DFT results

crystal	functional	TS Mo···N distance (bond cleavage) [angstrom]	ν‡ (magnitude of the imaginary frequency, fixed slab) [1/cm]	Bader charge on the adsorbate in the transition state (net) [e]	ZPE correction to Ea,fwd [eV]
dissociation step Mo(NH2)(PF3)2(ad) → Mo(PF3)2(ad) + NH2(ad) on β-Mo2N(001) with mixed Mo/N termination	rev-vdW-DF2	3.02	204	-1.00	-0.07